Simulation summary

Q: What does PBEsol on rescaled r2SCAN geometries give for a freestanding (10-10) thin film (t = 0.7 nm) of ruthenium (P63/mmc) (6-atomic-layer film, two Ru-terminated surfaces, each with a first interlayer distance of 0.78 Å as cleaved, 8.7 F adatoms per nm² in an ordered array on the upper one) (remark: this method missed its lab check on elements' work functions)?
A: The work function (mean of the top and bottom faces) is 6.04 eV.

Q: What does RPBE on rescaled r2SCAN geometries give for a freestanding (100) thin film (t = 0.61 nm) of scandium trialuminide (Pm-3m) (3 atomic planes, Al termination on each side, ordered O adsorption on the top surface at 6 atoms nm⁻²) (remark: this method missed its lab check on elements' work functions)?
A: The work function (mean of the top and bottom faces) is 4.71 eV.

Task: estimate the rev-vdW-DF2 result for the O* adlayer on Si-terminated ZrSi2(021) (cell axes c < a < b) (surface cell area 0.92 nm²).
Answer: work function (1.1 per nm²) 4.96 eV, mean Bader charge per adsorbate (1.1 per nm²) -1.45 e, work function (4.4 per nm²) 4.90 eV and mean Bader charge per adsorbate (4.4 per nm²) -1.50 e

Q: What does DFT-PBEsol give for a freestanding (110) thin film (t = 0.73 nm) of cobalt (Fm-3m) (6 ML thick) (remark: this method missed its lab check on elements' work functions)?
A: The work function is 4.49 eV.

Q: What does PBEsol on rescaled r2SCAN geometries give for a freestanding (100) thin film (t = 0.77 nm) of iridium (Fm-3m) (slab of 4 atomic layers, ordered F adlayer (6.7 atoms/nm²) on the top surface) (remark: this method missed its lab check on elements' work functions)?
A: The work function (mean of the top and bottom faces) is 5.93 eV.

Q: What does RPBE on rescaled r2SCAN geometries give for a free-standing 0.76 nm thick (110) film of Cu (Fm-3m) (6 atomic layers, with 5.5 F atoms/nm² adsorbed in an ordered layer on the top face) (remark: this method missed its lab check on elements' work functions)?
A: The work function (mean of the top and bottom faces) is 5.10 eV.

Task: estimate the DFT (r2SCAN) result for a freestanding (11-20) thin film (t = 0.69 nm) of osmium (P63/mmc) (5 ML thick) (remark: this method missed its lab check on elements' work functions).
Answer: work function 4.83 eV

Q: What does RPBE on rescaled r2SCAN geometries give for a free-standing 0.63 nm diameter [10-10] nanowire of MoP (P-6m2) (12 atoms per repeat, as Mo6P6) (remark: this method missed its lab check on elements' work functions; partly reconstructed from the ideal cut)?
A: The work function is 4.33 eV.

Task: estimate the r2SCAN+rVV10 result for a pseudomorphic Au film on Ag(111) (film thickness of 2 monolayers).
Answer: work function 5.30 eV, shortest distance from the first layer to substrate Ag 2.88 Å, Bader charge per atom of the first layer -0.07 e, magnitude of the top layer's Hirshfeld spin moment per atom 0.00 μB and top layer's d-band centre relative to the Fermi level -3.57 eV

Q: What does r2SCAN+rVV10 give for a pseudomorphic Pd film on Pt(100) (film thickness of 2 monolayers)?
A: The work function is 5.13 eV, the shortest distance from the first layer to substrate Pt is 2.75 Å, the Bader charge per atom of the first layer is 0.10 e, the magnitude of the top layer's Hirshfeld spin moment per atom is 0.22 μB and the top layer's d-band centre relative to the Fermi level is -1.74 eV.

Task: estimate the rev-vdW-DF2 result for atomic Cl adlayer on Al/Ru-terminated RuAl(110) (surface cell area 1.01 nm²).
Answer: work function (10.9 per nm²) 5.21 eV, mean Bader charge per adsorbate (10.9 per nm²) -0.57 e, work function (11.8 per nm²) 5.45 eV and mean Bader charge per adsorbate (11.8 per nm²) -0.53 e

Q: What does DFT (r2SCAN) give for an isolated [100] wire in vacuum, 0.55 nm in diameter, of trimolybdenum silicide (Pm-3n) (Mo6Si2 per period, 8 atoms in total) (remark: this method missed its lab check on elements' work functions; magnetic here, unlike the bulk, perhaps spuriously)?
A: The work function is 4.36 eV.

Q: What does rev-vdW-DF2 give for an adlayer of acac on Si-terminated PtSi(011) (axes b < a < c) (1.58 nm² cell, acac: acetylacetonate) (remark: the surface itself rearranges; a forced packing, past saturation)?
A: The work function (5.1 per nm²) is 3.98 eV and the mean Bader charge per adsorbate (5.1 per nm²) is -0.86 e.

Q: What does rev-vdW-DF2//r2SCAN+rVV10 give for TiN(100), starting from the clean surface, with 1.4 N per nm² each exchanged for 2 O (0.71 nm² surface cell) (remark: a rebuilt layer, which a real surface needn't reach)?
A: The work function is 4.38 eV and the change in work function from the unmodified surface is 1.20 eV.

Q: What does RPBE//r2SCAN+rVV10 give for Pt(111) slab, initially bare, with I surface coverage of 7.5 atoms per square nanometre (0.80 nm² surface cell) (remark: a rebuilt layer, which a real surface needn't reach; r2SCAN+rVV10 missed its lab check on level shifts; r2SCAN+rVV10's magnetism here may be an artefact)?
A: The work function is 4.83 eV and the change in work function from the unmodified surface is -0.67 eV.

Task: estimate the rev-vdW-DF2 result for adsorbed NH2 on the Hf/N-terminated (100) surface of HfN (surface cell area 1.03 nm²) (remark: lies above a mixture of thinner and denser layers in rev-vdW-DF2; the program warned about an electronic state).
Answer: work function (3.9 per nm²) 2.73 eV, mean Bader charge per adsorbate (3.9 per nm²) -0.64 e, work function (5.8 per nm²) 2.73 eV and mean Bader charge per adsorbate (5.8 per nm²) -0.63 e

Task: estimate the r2SCAN+rVV10 result for pseudomorphic Ti on monolayer MoS2 (2 monolayers).
Answer: work function 3.95 eV, shortest distance from the first layer to substrate S 2.41 Å, Bader charge per atom of the first layer 0.59 e, magnitude of the top layer's Hirshfeld spin moment per atom 1.27 μB and top layer's d-band centre relative to the Fermi level 1.09 eV

Q: What does rev-vdW-DF2 give for adsorbed layer of Al atoms on Rh(111) (surface cell area 1.01 nm²)?
A: The work function (1.0 per nm²) is 5.01 eV, the mean Bader charge per adsorbate (1.0 per nm²) is 1.19 e, the work function (7.9 per nm²) is 4.42 eV, the mean Bader charge per adsorbate (7.9 per nm²) is 1.07 e, the work function (9.9 per nm²) is 4.54 eV and the mean Bader charge per adsorbate (9.9 per nm²) is 1.01 e.

Q: What does r2SCAN+rVV10 give for pseudomorphic Rh on Ni(111) (1 monolayer)?
A: The work function is 5.34 eV, the shortest distance from the first layer to substrate Ni is 2.55 Å, the Bader charge per atom of the first layer is -0.11 e, the magnitude of the top layer's Hirshfeld spin moment per atom is 0.63 μB and the top layer's d-band centre relative to the Fermi level is -2.35 eV.

Task: estimate the rev-vdW-DF2 result for a layer of CH3 adsorbed on the silicon/titanium-terminated (131) face of TiSi2 in the C54 structure (indexed with a < b < c) (surface cell area 1.11 nm²).
Answer: work function (0.9 per nm²) 4.18 eV, mean Bader charge per adsorbate (0.9 per nm²) -0.68 e, work function (2.7 per nm²) 3.89 eV, mean Bader charge per adsorbate (2.7 per nm²) -0.69 e, work function (5.4 per nm²) 3.49 eV and mean Bader charge per adsorbate (5.4 per nm²) -0.70 e

Task: estimate the rev-vdW-DF2 result for the Cl* adlayer on NiSi(010) (Ni/Si termination, b < a < c) (surface cell area 1.16 nm²) (remark: the surface itself rearranges; at best metastable in rev-vdW-DF2).
Answer: work function (12.1 per nm²) 5.83 eV and mean Bader charge per adsorbate (12.1 per nm²) -0.59 e

Task: estimate the rev-vdW-DF2 result for Mo5Si3(110)-Si surface carrying an atomic I adlayer (surface cell area 1.01 nm²).
Answer: work function (1.0 per nm²) 4.85 eV, mean Bader charge per adsorbate (1.0 per nm²) -0.34 e, work function (2.0 per nm²) 4.79 eV, mean Bader charge per adsorbate (2.0 per nm²) -0.34 e, work function (3.0 per nm²) 4.74 eV and mean Bader charge per adsorbate (3.0 per nm²) -0.34 e

Q: What does r2SCAN+rVV10 give for a pseudomorphic Ir film on Pt(100) (θ = 1 ML)?
A: The work function is 5.90 eV, the shortest distance from the first layer to substrate Pt is 2.67 Å, the Bader charge per atom of the first layer is 0.02 e, the magnitude of the top layer's Hirshfeld spin moment per atom is 0.00 μB and the top layer's d-band centre relative to the Fermi level is -1.95 eV.

Task: estimate the r2SCAN+rVV10 result for a pseudomorphic Re film on Nb(110) (film thickness of 2 monolayers).
Answer: work function 4.80 eV, shortest distance from the first layer to substrate Nb 2.74 Å, Bader charge per atom of the first layer -0.29 e, magnitude of the top layer's Hirshfeld spin moment per atom 0.00 μB and top layer's d-band centre relative to the Fermi level -0.63 eV